Relaxed structures from a DFT study of Mg on Si's site at the Si core of the 30° Shockley partial in SiC (F-43m)

They can include metastable forms and reference structures, such as a clean host or a free molecule. Learned potentials proposed many of the starting structures, and made any amorphous part.

The defect in the dipole's cell (C288MgSi287, charge +2), relaxed in r2SCAN:
576
Lattice="16.4965 -15.1155 0.7512 15.6266 15.1155 -0.6638 0 0 12.3218" pbc="T T T"
C 9.606 7.225 -0.266
Si 20.335 5.356 -0.151
C 20.321 7.229 -0.17
Si 11.401 7.85 -0.193
Si 22.091 7.863 -0.232
C 11.417 9.751 -0.185
Si 13.272 2.825 -0.079
C 13.223 4.711 -0.135
C 18.572 4.715 -0.108
Si 15.001 5.339 -0.113
C 14.984 7.226 -0.134
Si 16.764 7.853 -0.129
C 16.768 9.739 -0.115
Si 13.214 10.371 -0.127
Si 18.547 10.364 -0.132
C 18.567 12.248 -0.087
C 13.257 12.269 -0.073
Si 11.669 0.3 0.049
C 16.854 2.197 -0.031
Si 18.61 2.834 -0.048
Si 15.065 12.898 -0.045
Si 15.267 -2.204 0.149
C 9.976 -0.363 0.117
C 15.181 -0.319 0.068
C 20.502 -0.313 0.096
Si 16.939 0.312 0.062
Si 22.23 0.352 0.117
C 13.504 -2.833 0.17
C 18.858 -2.834 0.191
Si 9.99 -2.251 0.227
Si 20.63 -2.207 0.226
C 22.519 -5.342 0.335
C 6.463 -5.392 0.445
Si 8.253 -4.813 0.359
Si 24.313 -4.695 0.409
C 8.274 -2.994 0.354
C 24.326 -2.76 0.376
Si 4.706 -2.235 0.536
Si 26.194 -2.19 0.599
C 4.735 -0.339 0.646
Si 3.049 0.318 0.726
C 26.527 -0.375 0.783
C 31.679 -0.321 0.808
Si 29.933 0.322 0.843
C 3.237 2.209 0.899
Si 5.06 2.817 0.967
Si 26.519 2.931 1.11
C 5.098 4.709 1.056
C 26.568 4.796 1.148
Mg 24.773 0.461 1.232
Si 6.904 5.31 1.193
Si 8.705 7.859 1.249
C 7.368 -0.503 1.253
C 8.787 2.143 1.319
C 24.772 2.474 1.268
C 10.525 4.699 1.335
Si 22.993 5.398 1.295
C 22.984 7.259 1.295
Si 10.566 2.806 1.391
Si 21.253 2.863 1.443
C 15.903 4.711 1.438
C 21.234 4.737 1.383
Si 12.312 5.332 1.386
Si 17.674 5.343 1.43
C 12.302 7.225 1.362
C 17.656 7.225 1.409
Si 14.09 7.851 1.4
Si 19.43 7.855 1.38
C 14.101 9.744 1.415
C 19.429 9.732 1.392
Si 15.89 10.369 1.433
C 14.182 2.195 1.487
C 19.511 2.205 1.503
Si 15.949 2.827 1.494
C 15.929 12.261 1.485
Si 17.72 12.894 1.479
Si 16.193 -12.269 1.646
C 12.529 -0.325 1.628
C 17.847 -0.32 1.624
Si 9.002 0.267 1.571
Si 14.282 0.31 1.6
Si 19.592 0.321 1.618
C 14.405 -12.9 1.656
C 16.233 -10.381 1.715
Si 18.02 -9.757 1.734
Si 16.221 -4.718 1.744
C 16.175 -2.833 1.702
Si 12.611 -2.208 1.711
Si 17.941 -2.207 1.709
C 23.018 -0.356 1.701
Si 12.704 -9.715 1.76
C 18.03 -7.868 1.763
C 12.699 -7.842 1.786
Si 14.471 -7.222 1.759
Si 19.817 -7.248 1.805
C 19.805 -5.358 1.794
C 14.449 -5.342 1.752
Si 10.889 -4.73 1.811
Si 21.587 -4.734 1.847
C 10.857 -2.851 1.779
C 21.548 -2.852 1.799
Si 7.359 -2.303 1.834
Si 23.321 -2.176 1.849
C 23.414 -7.894 1.927
Si 9.137 -7.239 1.888
C 9.125 -5.376 1.902
C 25.215 -5.34 1.977
Si 5.575 -4.763 2.001
C 5.589 -2.893 2.027
Si 27.02 -4.741 2.1
Si 5.797 0.272 2.104
C 27.057 -2.847 2.159
Si 28.877 -2.217 2.228
C 2.188 -0.327 2.257
Si 0.445 0.317 2.296
C 29.027 -0.318 2.372
Si 27.302 0.341 2.363
C 5.989 2.151 2.498
C 27.388 2.231 2.598
Si 25.662 5.396 2.71
Si 7.818 2.739 2.781
Si 23.882 2.947 2.788
C 7.813 4.659 2.77
C 23.876 4.801 2.832
Si 9.606 5.313 2.847
C 9.607 7.223 2.814
C 13.219 4.707 2.946
Si 20.336 5.36 2.928
C 14.985 7.225 2.946
C 20.322 7.235 2.912
Si 11.402 7.847 2.889
Si 22.093 7.873 2.851
C 11.418 9.746 2.899
Si 18.557 10.369 2.948
C 11.485 2.183 2.975
C 22.153 2.239 2.986
Si 13.265 2.819 3.003
Si 18.611 2.836 3.032
C 18.574 4.717 2.973
Si 15 5.337 2.968
Si 16.766 7.853 2.951
C 16.775 9.742 2.965
Si 13.215 10.367 2.955
C 13.256 12.263 3.011
C 18.598 12.259 2.992
Si 15.059 12.896 3.037
C 15.196 -0.321 3.15
Si 11.587 0.302 3.141
Si 16.945 0.313 3.145
Si 22.19 0.359 3.125
C 16.856 2.198 3.051
C 17.06 -12.904 3.177
Si 13.54 -12.255 3.215
Si 18.86 -12.277 3.197
Si 15.273 -2.206 3.23
C 9.793 -0.344 3.217
C 20.476 -0.311 3.211
C 13.572 -10.37 3.282
C 18.905 -10.386 3.275
Si 20.702 -9.77 3.337
Si 15.353 -9.744 3.266
C 15.356 -7.858 3.294
Si 11.805 -7.228 3.338
Si 17.137 -7.235 3.3
C 11.787 -5.354 3.336
C 17.12 -5.348 3.294
Si 13.554 -4.72 3.293
Si 18.898 -4.726 3.316
C 13.513 -2.839 3.251
C 18.853 -2.836 3.274
Si 9.945 -2.218 3.312
Si 20.624 -2.206 3.299
C 10.033 -7.861 3.4
C 20.719 -7.872 3.359
Si 22.513 -7.255 3.44
C 22.514 -5.345 3.414
Si 8.218 -4.732 3.446
C 8.18 -2.817 3.446
C 24.31 -2.775 3.445
C 6.456 -5.373 3.528
Si 24.306 -4.705 3.482
Si 4.768 -2.244 3.613
Si 26.143 -2.215 3.671
C 4.946 -0.351 3.703
Si 3.148 0.302 3.789
C 26.299 -0.298 3.866
C 31.656 -0.323 3.897
Si 29.92 0.326 3.927
C 3.261 2.196 3.973
Si 5.075 2.806 4.04
C 5.104 4.704 4.129
Si 24.726 0.514 4.23
Si 26.549 2.907 4.166
C 26.547 4.765 4.227
C 24.771 2.309 4.334
Si 6.906 5.309 4.27
Si 8.707 7.859 4.328
C 8.753 2.124 4.418
C 10.518 4.69 4.417
Si 22.988 5.4 4.374
C 12.3 7.221 4.443
C 22.983 7.259 4.378
Si 10.553 2.792 4.478
Si 21.251 2.866 4.514
C 15.903 4.711 4.518
C 21.232 4.738 4.467
Si 12.309 5.326 4.468
Si 17.673 5.343 4.51
C 17.656 7.224 4.49
Si 14.09 7.849 4.481
Si 19.428 7.854 4.462
C 14.102 9.742 4.495
C 19.427 9.73 4.476
Si 15.892 10.368 4.512
C 14.184 2.195 4.566
C 19.511 2.208 4.587
Si 15.95 2.827 4.574
C 15.932 12.26 4.56
Si 17.723 12.895 4.551
C 14.398 -12.898 4.738
Si 16.189 -12.266 4.727
C 12.536 -0.328 4.677
C 17.841 -0.319 4.717
Si 14.285 0.31 4.663
Si 19.581 0.325 4.707
C 16.231 -10.378 4.797
Si 18.019 -9.752 4.815
Si 12.698 -9.729 4.838
C 18.032 -7.862 4.844
Si 14.467 -7.228 4.84
C 14.446 -5.346 4.835
Si 16.219 -4.72 4.827
C 10.857 -2.857 4.835
C 16.174 -2.834 4.786
Si 12.611 -2.211 4.778
Si 17.94 -2.206 4.792
C 23.201 -0.289 4.758
Si 8.932 0.26 4.823
C 12.691 -7.854 4.868
Si 9.136 -7.243 4.948
Si 19.82 -7.242 4.886
C 9.126 -5.381 4.948
C 19.813 -5.346 4.874
Si 10.889 -4.734 4.878
Si 21.598 -4.722 4.926
C 21.571 -2.818 4.878
Si 23.356 -2.193 4.926
C 23.415 -7.894 5.006
C 25.214 -5.338 5.055
Si 5.572 -4.767 5.094
C 5.577 -2.902 5.14
Si 7.338 -2.297 5.096
Si 27.019 -4.737 5.174
C 27.049 -2.824 5.227
Si 28.874 -2.219 5.303
C 2.199 -0.324 5.303
C 28.986 -0.316 5.437
Si 0.451 0.317 5.352
Si 5.724 0.289 5.357
Si 27.272 0.368 5.482
C 5.958 2.175 5.596
C 7.343 -0.491 5.676
C 27.379 2.239 5.685
Si 25.664 5.397 5.792
Si 7.799 2.754 5.872
Si 23.87 2.928 5.897
C 7.808 4.668 5.852
C 23.889 4.774 5.895
Si 9.605 5.315 5.928
C 9.607 7.225 5.894
Si 22.089 7.863 5.933
C 13.223 4.71 6.026
Si 15.001 5.338 6.048
Si 20.333 5.358 6.01
C 14.985 7.225 6.027
C 20.319 7.23 5.993
Si 11.402 7.849 5.968
Si 16.764 7.852 6.032
C 16.769 9.737 6.045
C 11.417 9.753 5.975
Si 13.217 10.369 6.033
Si 18.547 10.363 6.029
C 11.501 2.184 6.053
C 16.854 2.198 6.133
C 22.156 2.238 6.063
Si 13.272 2.824 6.082
Si 18.609 2.837 6.114
C 18.571 4.717 6.056
C 18.568 12.247 6.074
C 13.257 12.268 6.087
Si 15.066 12.897 6.114
C 15.179 -0.319 6.234
Si 11.669 0.299 6.21
Si 16.935 0.314 6.23
Si 22.234 0.376 6.215
C 17.063 -12.904 6.251
Si 13.545 -12.252 6.296
Si 18.865 -12.276 6.272
C 18.907 -10.385 6.35
Si 15.353 -9.743 6.346
C 13.503 -2.835 6.332
Si 15.266 -2.204 6.311
C 9.976 -0.364 6.278
C 20.525 -0.311 6.271
C 13.569 -10.371 6.363
Si 20.705 -9.772 6.413
C 15.356 -7.859 6.375
C 20.721 -7.872 6.438
Si 11.8 -7.226 6.419
Si 17.138 -7.233 6.381
C 11.777 -5.35 6.417
C 17.124 -5.345 6.374
Si 13.548 -4.718 6.374
Si 18.903 -4.722 6.398
C 18.865 -2.831 6.354
Si 9.989 -2.252 6.388
Si 20.637 -2.205 6.382
C 10.024 -7.854 6.479
Si 22.515 -7.255 6.52
C 22.518 -5.34 6.495
Si 8.253 -4.814 6.52
C 8.274 -2.995 6.516
C 24.318 -2.772 6.528
C 6.463 -5.392 6.609
Si 24.31 -4.709 6.565
Si 4.707 -2.234 6.697
Si 26.15 -2.214 6.759
C 4.737 -0.339 6.806
Si 3.053 0.319 6.885
C 26.304 -0.296 6.965
C 31.666 -0.32 6.967
Si 29.919 0.327 7.001
C 3.239 2.209 7.059
Si 5.061 2.817 7.128
C 5.099 4.71 7.217
Si 26.553 2.918 7.26
C 26.548 4.77 7.309
C 7.369 -0.503 7.413
Si 24.764 0.516 7.404
C 24.776 2.311 7.426
Si 6.905 5.311 7.354
Si 8.707 7.859 7.41
C 8.787 2.143 7.48
C 10.525 4.699 7.495
C 21.235 4.734 7.545
Si 12.312 5.331 7.547
Si 22.993 5.388 7.456
C 12.302 7.225 7.522
C 22.986 7.248 7.455
Si 19.428 7.856 7.542
C 14.182 2.195 7.649
Si 10.566 2.806 7.552
Si 21.253 2.865 7.605
C 15.902 4.712 7.6
Si 17.672 5.344 7.592
C 17.655 7.226 7.57
Si 14.09 7.851 7.561
C 14.103 9.743 7.574
C 19.428 9.733 7.553
Si 15.892 10.369 7.593
C 15.932 12.26 7.642
Si 17.722 12.895 7.638
Si 9.002 0.267 7.732
C 19.517 2.205 7.665
Si 15.948 2.828 7.656
C 14.398 -12.898 7.816
Si 16.193 -12.268 7.806
C 12.527 -0.325 7.79
C 17.861 -0.317 7.788
C 23.211 -0.284 7.835
Si 14.28 0.31 7.762
Si 19.607 0.325 7.783
C 16.231 -10.379 7.876
Si 18.022 -9.754 7.895
Si 12.701 -9.725 7.92
C 12.692 -7.853 7.946
C 18.033 -7.862 7.924
Si 14.469 -7.226 7.919
C 14.448 -5.345 7.913
Si 16.222 -4.718 7.906
C 10.856 -2.853 7.94
C 16.179 -2.832 7.863
Si 12.61 -2.209 7.872
Si 17.947 -2.205 7.872
Si 9.137 -7.244 8.048
Si 19.822 -7.242 7.966
C 19.815 -5.345 7.955
Si 10.888 -4.732 7.972
Si 21.601 -4.722 8.009
C 21.577 -2.817 7.96
Si 7.359 -2.303 7.995
Si 23.362 -2.195 8.014
C 23.415 -7.892 8.088
C 9.125 -5.381 8.062
C 25.216 -5.338 8.137
Si 5.574 -4.76 8.162
C 5.588 -2.892 8.188
Si 27.022 -4.738 8.256
C 27.053 -2.826 8.306
Si 5.798 0.272 8.265
Si 28.879 -2.219 8.384
C 2.191 -0.326 8.412
Si 0.451 0.319 8.449
C 28.998 -0.316 8.513
Si 27.29 0.373 8.584
C 5.99 2.151 8.659
C 27.385 2.244 8.769
Si 7.818 2.74 8.942
C 7.814 4.66 8.931
Si 25.668 5.392 8.88
Si 23.874 2.929 9.004
C 23.891 4.773 8.976
Si 9.606 5.313 9.008
C 9.607 7.224 8.975
Si 11.402 7.848 9.047
Si 22.091 7.874 9.008
C 11.484 2.183 9.136
C 22.161 2.236 9.149
C 13.219 4.708 9.107
C 18.573 4.717 9.133
Si 14.999 5.338 9.129
Si 20.335 5.359 9.091
C 14.984 7.226 9.107
C 20.322 7.234 9.071
Si 16.765 7.854 9.113
C 11.418 9.748 9.053
C 16.774 9.743 9.126
Si 13.216 10.368 9.113
Si 18.556 10.369 9.109
C 16.858 2.199 9.211
Si 13.265 2.819 9.165
Si 18.612 2.837 9.195
C 13.259 12.265 9.164
C 18.598 12.26 9.153
Si 15.062 12.897 9.193
C 17.062 -12.902 9.334
C 15.198 -0.32 9.309
Si 11.585 0.302 9.302
Si 16.948 0.314 9.305
Si 22.25 0.376 9.32
Si 18.862 -12.275 9.356
Si 13.549 -12.247 9.38
C 13.57 -10.367 9.444
C 18.906 -10.384 9.435
Si 15.355 -9.741 9.427
C 13.514 -2.839 9.411
C 18.867 -2.829 9.434
Si 15.274 -2.205 9.39
C 9.792 -0.344 9.378
C 20.535 -0.31 9.352
Si 20.704 -9.768 9.497
C 15.357 -7.856 9.455
C 20.721 -7.869 9.52
Si 11.805 -7.23 9.501
Si 17.139 -7.232 9.462
C 11.787 -5.356 9.497
C 17.124 -5.344 9.454
Si 13.554 -4.72 9.454
Si 18.905 -4.721 9.479
Si 9.945 -2.219 9.473
Si 20.641 -2.204 9.468
C 10.032 -7.867 9.56
Si 22.515 -7.252 9.601
C 22.519 -5.339 9.576
Si 8.217 -4.732 9.606
Si 24.312 -4.707 9.649
C 8.18 -2.818 9.606
C 24.32 -2.77 9.61
C 6.455 -5.372 9.686
Si 4.768 -2.243 9.773
Si 26.155 -2.214 9.845
C 4.947 -0.35 9.864
Si 3.148 0.303 9.948
C 26.313 -0.3 10.039
C 31.667 -0.322 10.041
Si 29.938 0.332 10.076
C 3.261 2.197 10.133
Si 5.075 2.806 10.201
C 5.104 4.705 10.29
Si 26.558 2.918 10.358
C 26.55 4.773 10.395
Si 6.907 5.31 10.431
C 24.783 2.318 10.519
Si 22.988 5.403 10.532
C 22.982 7.261 10.524
Si 8.707 7.861 10.491
Si 24.798 0.522 10.562
C 8.753 2.124 10.579
Si 10.553 2.793 10.639
C 10.518 4.69 10.578
C 21.233 4.734 10.623
Si 12.309 5.328 10.628
C 12.3 7.223 10.603
Si 14.089 7.85 10.642
Si 19.428 7.854 10.622
C 19.426 9.73 10.636
C 14.184 2.195 10.726
C 19.515 2.205 10.743
Si 15.95 2.827 10.734
Si 21.256 2.861 10.696
C 15.903 4.712 10.679
Si 17.673 5.343 10.671
C 17.655 7.225 10.65
C 14.101 9.744 10.655
Si 15.89 10.37 10.673
C 15.93 12.262 10.72
Si 17.722 12.896 10.712
C 12.536 -0.327 10.837
Si 14.285 0.31 10.822
C 14.404 -12.893 10.895
Si 16.193 -12.263 10.887
C 16.177 -2.833 10.945
Si 12.611 -2.211 10.939
C 17.852 -0.318 10.863
C 23.223 -0.279 10.934
Si 19.599 0.323 10.863
C 16.233 -10.376 10.956
Si 12.701 -9.724 11.006
Si 18.021 -9.75 10.975
C 12.692 -7.851 11.03
C 18.033 -7.86 11.005
Si 14.469 -7.225 11.002
Si 19.822 -7.24 11.048
C 14.448 -5.344 10.996
C 19.816 -5.344 11.036
Si 10.89 -4.733 11.039
Si 16.221 -4.718 10.988
C 10.857 -2.856 10.995
C 21.579 -2.814 11.043
Si 17.943 -2.205 10.952
Si 8.931 0.26 10.984
Si 9.136 -7.242 11.109
C 9.126 -5.38 11.107
Si 21.603 -4.719 11.093
Si 23.369 -2.189 11.106
C 23.415 -7.893 11.166
C 25.216 -5.336 11.219
Si 5.572 -4.767 11.254
Si 27.023 -4.738 11.333
C 5.576 -2.901 11.301
Si 7.337 -2.296 11.256
C 27.062 -2.842 11.378
Si 28.883 -2.213 11.46
C 2.2 -0.324 11.461
Si 0.453 0.318 11.51
Si 5.722 0.289 11.518
C 29.047 -0.312 11.568
Si 27.335 0.357 11.679
C 7.342 -0.491 11.838
C 5.957 2.175 11.758
C 27.394 2.243 11.854
Si 7.798 2.754 12.033
C 7.808 4.668 12.013
C 23.876 4.808 12.039
Si 25.661 5.407 11.964
Si 23.879 2.956 12.112
Si 9.604 5.315 12.089
C 11.501 2.184 12.214
C 22.157 2.232 12.23
C 17.064 -12.904 12.41
Si 18.865 -12.277 12.432
Si 13.546 -12.249 12.463
C 13.576 -10.367 12.525
C 18.908 -10.386 12.51
Si 15.356 -9.742 12.508
C 15.358 -7.857 12.536
Si 17.139 -7.234 12.542
C 17.122 -5.347 12.535
Si 13.549 -4.716 12.535
Si 20.705 -9.773 12.574
C 20.721 -7.873 12.599
C 10.025 -7.843 12.64
Si 11.802 -7.221 12.583
C 11.779 -5.345 12.578
Si 18.901 -4.725 12.559
Si 22.515 -7.253 12.681
